H₂/Ru(101̄5) with 2.4 EtCp nm⁻² preadsorbed, cell cross-section 1.69 nm^2 | rev-vdW-DF2 (remark: this method missed its lab check on clean surfaces; it may split as it lands) | binding energy to the surface (negative if bound) -0.28 eV
amorphous TiSi2O6, one H2 molecule, at one cell's bottleneck, in a ring of 2 Ti, 4 Si and 6 O atoms, centred 1.94 Å from the nearest atom of the undisturbed glass, closest contact H to O 2.26 Å, at the transition state | r2SCAN+rVV10 (remark: a learned potential made the glass) | molecular Bader charge 0.00 e | internuclear distance of the molecule's bond 0.740 Å | largest atomic displacement u_max (glass atoms only) 0.52 Å | distortion energy of the glass matrix 0.17 eV
tetragonal CaCu₄P₂ [P4₂/mnm], r2SCAN lattice parameters and atomic positions | LAK | ballistic conductance per unit area across the (001) plane 0.294 ×10¹⁵ S/m² | ballistic conductance per unit area across the (100) plane 0.169 ×10¹⁵ S/m² | ballistic conductance per unit area across the (110) plane 0.173 ×10¹⁵ S/m² | ballistic conductance per unit area across the (101) plane 0.289 ×10¹⁵ S/m² | ballistic conductance per unit area across the (111) plane 0.277 ×10¹⁵ S/m²
amorphous InGaZnO₄, O atom (bonded to 2 In and 1 Ga; to 2 In, 1 Ga and 1 Zn without the defect; 3.75 Å from the defect) at interstitial H (charge -1; as H on metal; nearest metals Ga at 1.6 Å, Zn at 2.0 Å, Ga at 2.8 Å, In at 3.0 Å and Ga at 3.3 Å) | DFT (r2SCAN) (remark: such values missed their lab check; a learned potential made the glass; usually not the lowest form at this charge; includes a lasting rearrangement of the glass) | ¹⁷O C_Q 4.91 MHz | quadrupolar asymmetry parameter η_Q 0.33
Mo(110)-(2×1) with 0.5 ML of O in threefold hollow sites, surface Mo atom (bonded to 2 O and 10 Mo, and to O of the adsorbate; 1.1 Å below the adsorbate-free surface's top heavy atom) beside intact adsorbed acetic acid, surface concentration Γ = 0.89 nm⁻² | r2SCAN on r2SCAN+rVV10 geometries | atoms-in-molecules (AIM) charge on Mo in the ground state 0.76 e | net Bader charge of the core-ionized molybdenum atom, core-hole charge included 0.29 e
tetragonal TaP [I4₁md], isolated 0.57 nm thick (001) slab, 4 atomic layers thick, inequivalent surfaces, Ta termination on top, 300 K, current along the low-conductivity in-plane <100> axis, atomic-sphere projection | DFT (r2SCAN) (remark: magnetic here, unlike the bulk, perhaps spuriously; functionals differ widely on its moments) | fraction of the ballistic conductance carried by layer 1 from the top (Ta) 62.9 % | fraction of the ballistic conductance carried by layer 2 from the top (P) 5.3 % | fraction of the ballistic conductance carried by layer 3 from the top (Ta) 22.9 % | fraction of the ballistic conductance carried by layer 4 from the top (P) 8.9 %
single gas-phase pair of neutral N and Cl atoms, lowest state found, E(AB) − E(A) − E(B) | scalar-relativistic MP2 (remark: not checked against measurements) | interatomic potential energy U(r) at r = 1.4 Å -1.842 eV
wurtzite-structure AlN with 16.7% of its cation sites occupied by Yb, stress-free, single Al₄₀Yb₈N₄₈ special quasirandom structure, lowest-barrier path found without constraints for polarization reversal in 48 formula units | DFT (PBEsol) (remark: not checked against measurements) | energy barrier to polarisation reversal, ΔE_b 71.9 meV per formula unit
Br in place of one W atom 4.4 Å below the W(110) surface | RPBE on rescaled rev-vdW-DF2 geometries (remark: the same calculation in rev-vdW-DF2 missed its lab check on pure metals) | substitution energy of Br for W (Br referenced to gas-phase HBr minus ½ H₂, W to solid W) 5.50 eV
surface reaction Al(N(CH₃)₂)(C₂H₅)(ads) → Al(N(CH₃)₂)(ads) + C₂H₅(ads) on the Al termination of Al₃Ti(110) | harmonic transition-state theory on rev-vdW-DF2 (remark: this method missed its lab check on barriers) | log10 of the rate constant of the forward reaction in s⁻¹ at 200 °C 4.0 | log10 of the rate constant of the forward reaction in s⁻¹ at 300 °C 5.7 | log10 of the rate constant of the forward reaction in s⁻¹ at 400 °C 7.0
reaction Al(CH3CH(CH2)CH3)3Cl* + ScCp2* → Sc(CH3CH(CH2)CH3)Cp2* + Al(CH3CH(CH2)CH3)2Cl* on Al/Sc-terminated Al3Sc(111) | harmonic transition-state theory on r2SCAN+rVV10//rev-vdW-DF2 (remark: the same calculation in rev-vdW-DF2 missed its lab check on barriers) | 200 °C forward rate constant per site at unit coverages, log10(k/s⁻¹) -4.1 | 300 °C forward rate constant per site at unit coverages, log10(k/s⁻¹) -1.3 | 400 °C forward rate constant per site at unit coverages, log10(k/s⁻¹) 0.6
zincblende BP [F4̄3m], As-for-B substitution, neutral charge state | HSE06 (partly with r2SCAN force constants) + T-matrix and Boltzmann transport (remark: the same calculation in r2SCAN missed its lab check; rough, as it's largely extrapolated to long waves; rough, as its electronic state depends on the k-points; the force constants are rough) | lattice thermal conductivity at 300 K for a defect concentration of 1 × 10²¹ cm⁻³ 44.0 W/(m K)
amorphous In-Ga-Zn-O (In:Ga:Zn = 3:1:2), O atom (bonded to 3 In and 1 Zn; 2.85 Å from the defect) at interstitial H (charge +1; as a hydroxyl; nearest metals Zn at 2.5 Å, Ga at 2.5 Å, In at 2.6 Å, In at 2.8 Å and In at 2.9 Å) | DFT (r2SCAN) (remark: not checked against measurements; a learned potential made the glass; without the cell's charged background, about 0.2 eV higher per unit of positive charge; with the core hole its sign may differ) | initial-state O 1s core-level binding energy shift relative to the O average in the defect-free film -0.16 eV | O 1s binding energy shift in the initial-state approximation, relative to the same atom without the defect 0.23 eV
monoclinic (P21/c) Hf0.5Zr0.5O2 with S on 3.12% of the anion sites, cell and ions relaxed to zero stress, single Hf₁₆Zr₁₆O₆₂S₂ SQS cell | DFT (LDA) | mean static relative permittivity at constant strain 19.6 | lowest principal static κ at fixed strain 16.0 | intermediate principal static dielectric constant at constant strain 20.3 | largest principal static ε_r at constant strain 22.5
a-SiO₂ (4.1 OH/nm²), RuO4 adsorbed on a full inhibitor layer of 2,2,6,6-tetramethyl-3,5-heptanedione (enol) (bound by Hthd + OH* → C11H19O2* + H2O; 1.4 per nm²), simulation cell cross-section 1.45 nm² | rev-vdW-DF2//r2SCAN+rVV10 (remark: not checked against measurements; one patch of a glass that a learned potential made; the reference layer relaxed to a lower form; the slab has a lower form) | molecular adsorption energy, E(surface + molecule) − E(surface) − E(molecule) -0.34 eV
monolayer h-BN, reaction MoCl5 → MoCl4* + Cl* (dissociative adsorption), slab area 1.35 nm² per cell | HSE06-D3(BJ)//r2SCAN+rVV10 | theoretical thin-slab band gap with surface states for the starting surface 6.08 eV | ε_HOMO of the starting slab relative to the vacuum level -7.00 eV | energy of the slab's lowest unoccupied state relative to the vacuum level before reaction -0.92 eV
polar Pca2₁ Hf₀.₅Zr₀.₅O₂ containing Mn on 6.25% of cation sites together with compensating O-site vacancies on 3.12% of O sites, cell and ions relaxed to zero stress, single Hf₁₅Zr₁₅Mn₂O₆₂ SQS cell | DFT (LDA) (remark: not checked against measurements) | VRH bulk modulus 216 GPa | modulus of rigidity (Hill average) 99 GPa
cubic C [Fd3̄m], substitutional Zn dopant, 1×10²⁰ cm⁻³ of defects in the -2 charge state, neglecting phonon-carrier scattering | PBEsol (partly with r2SCAN force constants) + T-matrix and Boltzmann transport (remark: the same calculation in r2SCAN missed its lab check on dopants that give free carriers; from a small supercell, whose images affect the defect strongly) | suppression of the phonon thermal conductivity at 300 K 75 % | excess thermal resistivity at 300 K 1.3 m K/kW
zinc-blende-type ZnO alloyed with Ca at a cation fraction of 4.17%, cell and ions relaxed to zero stress, single Zn₄₆Ca₂O₄₈ SQS cell | r2SCAN+rVV10 | V per cation 23.75 Å³
Ta(HBr)(NH)Br₃/ε-TaN(101̄1) (N-terminated surface) | rev-vdW-DF2 | shortest Ta–N bond length between adsorbate and surface 1.98 Å | shortest Ta(adsorbate)–Ta(surface) bond length 2.79 Å | shortest Br–Ta bond length between adsorbate and surface 2.70 Å | shortest N–Ta bond length between adsorbate and surface 2.18 Å | length of the longest Ta-Br bond within the adsorbed species 2.88 Å | r(Br–H) within the adsorbate 1.46 Å
one In atom on free-standing graphene with a six-atom hole (one ring) whose 6 rim atoms are replaced by N, where it lands | r2SCAN+rVV10 (remark: this method missed its lab check) | absolute out-of-plane displacement from the sheet mid-plane 0.79 Å
rock-salt ZrN(001) / hcp Ru(0001) junction, listed bottom to top, common cell with 3:5 surface unit cells, peak strain 1.1%, successive crystals' close-packed directions rotated 14° | r2SCAN + Landauer transport (remark: this method missed its lab check on sharp joins of pure metals; an idealized interface) | specific resistance (resistance × area) 2.22 fΩ m² | average electron reflection probability R from the lower ZrN side 68.3 % | mean probability of electron backscattering into the upper Ru for incidence from that side 80.2 % | Landauer–Büttiker conductance per unit area 0.3345 ×10¹⁵ S/m²
gaseous FeCl2(CO)3, name: tricarbonyldichloroiron | ωB97X-D3(BJ) (remark: a ground state's spin is unsure) | distance from central Fe to ligand Cl 2.225 Å | minimum center–ligand bond length r(Fe–C) 2.164 Å | center-to-ligand d_max(Fe–C) 2.346 Å | smallest angle between two Fe–C bonds at the same Fe atom 96 deg | largest C–Fe–C bond angle 169 deg | minimum bond angle θ(C–Fe–Cl) 89 deg
tetragonal (P42/nmc) Hf0.5Zr0.5O2 with Sr on 6.25% of the cation sites and compensating vacancies on 3.12% of the O sites, stress-free, one quasi-random Hf15Zr15Sr2O62 cell | r2SCAN+rVV10 (remark: this method missed its lab check; the tetragonal cell is distorted, and is tetragonal only on average) | E − E_Pca2_1 -21.5 meV per formula unit